Calculated properties

With DFT-r2SCAN, we obtain for monoclinic K3AgPb2O6 (space group C2/m, #12) a V_zz(Ag) of 7.13 ×10²¹ V/m², an Ag quadrupolar asymmetry parameter η_Q of 0.43, a V_zz(Pb) of 7.30 ×10²¹ V/m² and a Pb quadrupolar asymmetry parameter η_Q of 0.49.

With DFT-r2SCAN, we obtain for tetragonal BaMg2NiZn (space group P4/mmm, #123) a V_zz(Ba) of 0.52 ×10²¹ V/m², a Ba quadrupolar asymmetry parameter η_Q of 0.00, a modulus of the barium nuclear quadrupole coupling e²Qq/h of 2.96 MHz, a highest-frequency Ba NQR line of 1.48 MHz, a V_zz(Mg) of -3.33 ×10²¹ V/m² and a Mg quadrupolar asymmetry parameter η_Q of 0.28.

Calculations on orthorhombic CrP2F (space group Cmcm, #63) with DFT-r2SCAN yield a V_zz(Cr) of -3.74 ×10²¹ V/m², a Cr quadrupolar asymmetry parameter η_Q of 0.34, a modulus of the chromium nuclear quadrupole coupling e²Qq/h of 13.6 MHz, a highest-frequency Cr NQR line of 6.92 MHz, a V_zz(P) of -9.54 ×10²¹ V/m² and a P quadrupolar asymmetry parameter η_Q of 0.46.

With DFT-r2SCAN, we obtain for Hf5Ru6Ga (space group Immm) a V_zz(Ga) of 0.21 ×10²¹ V/m², a Ga quadrupolar asymmetry parameter η_Q of 0.43, a modulus of the gallium nuclear quadrupole coupling e²Qq/h of 0.867 MHz and a highest-frequency Ga NQR line of 0.447 MHz.

With DFT-r2SCAN, we obtain for monoclinic Na5WO6 (space group C2/m, #12) a V_zz(W) of 3.08 ×10²¹ V/m² and a W quadrupolar asymmetry parameter η_Q of 0.38.

With DFT-r2SCAN, we obtain for tetragonal Zr12Zn3In (space group P4/mmm, #123) a V_zz(In) of 0.80 ×10²¹ V/m², an In quadrupolar asymmetry parameter η_Q of 0.00, a modulus of the indium nuclear quadrupole coupling e²Qq/h of 14.9 MHz and a highest-frequency In NQR line of 2.49 MHz.

Calculations on SrRuO4F (space group C2/m) with DFT-r2SCAN yield a V_zz(Sr) of -4.62 ×10²¹ V/m², a Sr quadrupolar asymmetry parameter η_Q of 0.10, a modulus of the strontium nuclear quadrupole coupling e²Qq/h of 34.0 MHz, a highest-frequency Sr NQR line of 5.67 MHz, a V_zz(Ru) of 11.5 ×10²¹ V/m² and a Ru quadrupolar asymmetry parameter η_Q of 0.21.

With DFT-r2SCAN, we obtain for LaCu2Ag (space group Cmcm) a V_zz(La) of 1.03 ×10²¹ V/m², a La quadrupolar asymmetry parameter η_Q of 0.79, a modulus of the lanthanum nuclear quadrupole coupling e²Qq/h of 5.14 MHz, a highest-frequency La NQR line of 1.03 MHz, a V_zz(Ag) of -11.4 ×10²¹ V/m² and an Ag quadrupolar asymmetry parameter η_Q of 0.96.

With DFT-r2SCAN, we obtain for triclinic BaMg2(BO3)2 (space group P-1, #2) a V_zz(Ba) of 13.2 ×10²¹ V/m², a Ba quadrupolar asymmetry parameter η_Q of 0.75, a modulus of the barium nuclear quadrupole coupling e²Qq/h of 75.3 MHz, a highest-frequency Ba NQR line of 41.0 MHz, a V_zz(Mg) of 1.84 ×10²¹ V/m² and a Mg quadrupolar asymmetry parameter η_Q of 0.80.

Calculations on trigonal BiGaV2O8 (space group P-3m1, #164) with DFT-r2SCAN yield a V_zz(Bi) of -36.9 ×10²¹ V/m², a Bi quadrupolar asymmetry parameter η_Q of 0.00, a modulus of the bismuth nuclear quadrupole coupling e²Qq/h of 376 MHz, a highest-frequency Bi NQR line of 62.7 MHz, a V_zz(Ga) of -2.16 ×10²¹ V/m² and a Ga quadrupolar asymmetry parameter η_Q of 0.00.

With DFT-r2SCAN, we obtain for monoclinic La4Cu2N (space group C2/m, #12) a V_zz(Cu) of -4.64 ×10²¹ V/m², a Cu quadrupolar asymmetry parameter η_Q of 0.37, a modulus of the copper nuclear quadrupole coupling e²Qq/h of 24.7 MHz, a highest-frequency Cu NQR line of 12.6 MHz, a V_zz(N) of -0.36 ×10²¹ V/m² and a N quadrupolar asymmetry parameter η_Q of 0.29.

Calculations on trigonal YCo2P2 (space group P-3m1, #164) with DFT-r2SCAN yield a V_zz(P) of -0.74 ×10²¹ V/m² and a P quadrupolar asymmetry parameter η_Q of 0.00.

Calculations on double perovskite Y2CoRuO6 with r2SCAN+U yield a V_zz(Y) of -7.42 ×10²¹ V/m², an Y quadrupolar asymmetry parameter η_Q of 0.23, a V_zz(Co) of 10.2 ×10²¹ V/m², a Co quadrupolar asymmetry parameter η_Q of 0.49, a modulus of the cobalt nuclear quadrupole coupling e²Qq/h of 103 MHz and a highest-frequency Co NQR line of 21.6 MHz.

Calculations on VAs2O7 (space group P21) with r2SCAN+U yield a V_zz(V) of 7.64 ×10²¹ V/m², a V quadrupolar asymmetry parameter η_Q of 0.41, a modulus of the vanadium nuclear quadrupole coupling e²Qq/h of 9.61 MHz and a highest-frequency V NQR line of 2.02 MHz.

With r2SCAN+U, we obtain for monoclinic K2NaPuBr6 (space group P21/c, #14) a V_zz(K) of -0.72 ×10²¹ V/m², a K quadrupolar asymmetry parameter η_Q of 0.64, a modulus of the potassium nuclear quadrupole coupling e²Qq/h of 1.05 MHz, a highest-frequency K NQR line of 0.557 MHz, a V_zz(Na) of 0.11 ×10²¹ V/m² and a Na quadrupolar asymmetry parameter η_Q of 0.40.

Calculations on Ca2Pd2Sn (space group Immm) with DFT-r2SCAN yield a V_zz(Ca) of -1.85 ×10²¹ V/m², a Ca quadrupolar asymmetry parameter η_Q of 0.75, a modulus of the calcium nuclear quadrupole coupling e²Qq/h of 1.82 MHz, a highest-frequency Ca NQR line of 0.367 MHz, a V_zz(Pd) of 9.68 ×10²¹ V/m² and a Pd quadrupolar asymmetry parameter η_Q of 0.61.